r2SCAN run on cubic VN (vanadium nitride) [Fm-3m], sheared along [110] on (001), cell otherwise free to relax (remark: in r2SCAN the structure is unstable, or nearly so, even before it's strained) finished: shear modulus (at small strain) = 149 GPa
r2SCAN run on hexagonal AuSn [P6₃/mmc], NiAs-type, (0001)[2-1-10] shear, other stress components relaxed finished: shear modulus (at small strain) = 27.6 GPa
r2SCAN run on cubic BAs (boron arsenide) [F-43m], sheared along [1-10] on (111), cell otherwise free to relax finished: shear modulus (at small strain) = 123 GPa
PBEsol run on Ni [Fm-3m], in shear on (110) along [001], other stresses relaxed finished: shear modulus (at small strain) = 151 GPa